[a mean-field microkinetic model on rev-vdW-DF2 (worse than guessing on published processes)] thermal ALD of NiSi on Ni/Si-terminated NiSi(010) (axes b < a < c) from Ni(CH2CHCH2)2, then SiH2Cl2, doses: 10 Pa for 2 s then 100 Pa for 10 s, with 5 s purges (remark: this model missed its lab check; growth from the precursor alone may be false; the precursor already loosens a ligand as it lands; the model has no sink for the precursor's carbon, so any that stays limits growth; saturation is unsure, as dense layers rebuild the surface; no growth of NiSi, with solid C favoured; that may be false, as this functional puts deposition too far uphill; not yet steady; a gap in growth may be false, as a full layer can jam in the model): net Ni GPC at 100 °C = 0.11 atoms/nm², net Si GPC at 100 °C = 0.076 atoms/nm²